DFT results

compound; space group; method; result
Pt₂HfSc₂; P4/mbm; r²SCAN; "DOS(E_F) (with SOC) 0.95 per eV per atom; E_coh (SOC) 5.87 eV/atom"
Tl₃Fr₂F₅; C2/m; r²SCAN; "nearest-neighbour bond length d(Tl–F) 2.63 angstrom; nearest-neighbour bond length d(Fr–F) 3.13 angstrom"
Mo₄UNa₆O₁₈; P1̄; r²SCAN; "average QTAIM charge of Na 0.90 e; average QTAIM charge of U 3.10 e; average QTAIM charge of Mo 2.70 e; average QTAIM charge of O -1.07 e"
Li3CuAl2O6; C2/m; r²SCAN; "density of states effective mass for electrons 11 m₀; effective density of states in the conduction band at 300 K 9.5e+20 cm⁻³; energy distance to the next-lowest conduction band with the same spin orientation 0.02 eV; m_h 6.6 m₀; density-of-states mass m_d* for holes 15 m₀; valence band effective density of states N_v at 300 K 1.5e+21 cm⁻³"
FeZnF₅; P1̄; r²SCAN+U; "electron occupation of the 3d subshell per zinc atom 9.9; occupied Zn 3d band centre relative to the VBM -3.22 eV; electron occupation of the 3d subshell per iron atom 5.5; occupied Fe 3d band centre relative to the VBM -5.60 eV; electron occupation of the 2p subshell per fluorine atom 5.7; occupied F 2p band centre relative to the VBM -2.80 eV"
BiFrF₆; R3̄; r²SCAN; "nearest-neighbour bond length d(Bi–F) 2.01 angstrom; nearest-neighbour bond length d(Fr–F) 3.17 angstrom"
BaSr; P-6m2; r²SCAN; "unscreened plasma frequency 1.45 eV; RMS Fermi velocity 3.21 ×10⁵ m/s; ρλ 85.8 ×10⁻¹⁶ Ω m²; lowest free-carrier plasma energy 1.29 eV; largest principal plasma frequency 1.72 eV; ρ × λ (best axis) 64.8 ×10⁻¹⁶ Ω m²"
alluaudite-type AgMn₃H₂As₃O₁₂; -; r²SCAN+U shifted to the HSE06 gap; "refractive index at 44° from [001] at a wavelength of 589 nm 1.84; principal refractive index at 589 nm (21° from a) 1.85; refractive index n_b at 589 nm 1.87"
ZnAu₂MgBa; I4̄m2; r²SCAN; formation enthalpy -0.60 eV/atom
Pt₁₂PdV₃; P4/mmm; r²SCAN; "elastic shear modulus 100 GPa; Young's modulus E 265 GPa; ν 0.32; density 18.2 g/cm^3; hydrostatic bulk modulus 250 GPa; universal anisotropy index A^U 0.26"
Sn₂Ag₂Y; P4/nmm; r²SCAN; formation enthalpy -0.29 eV/atom
GaIn₃Sr; I4mm; r²SCAN; "nearest-neighbour bond length d(In–Ga) 2.64 angstrom; nearest-neighbour bond length d(Sr–In) 3.64 angstrom"
HfSbS4; C2/m; r²SCAN+rVV10; bulk modulus K 36 GPa
Ni₂TiB₄; Immm; r²SCAN; "average QTAIM charge of Ti 1.54 e; average QTAIM charge of Ni 0.23 e; average QTAIM charge of B -0.50 e"
W₂CuHoO₈; P2/c; r²SCAN; "nearest-neighbour bond length d(W–O) 1.79 angstrom; nearest-neighbour bond length d(Cu–O) 2.02 angstrom; nearest-neighbour bond length d(Ho–O) 2.20 angstrom"
C26H24Cl6N2O2Pt; P-1; r²SCAN+rVV10; "nearest-neighbour bond length d(H–O) 0.97 angstrom; nearest-neighbour bond length d(N–H) 1.04 angstrom; nearest-neighbour bond length d(H–C) 1.08 angstrom; nearest-neighbour bond length d(N–C) 1.34 angstrom; nearest-neighbour spacing d(C–C) 1.36 angstrom; nearest-neighbour bond length d(H–Cl) 2.32 angstrom"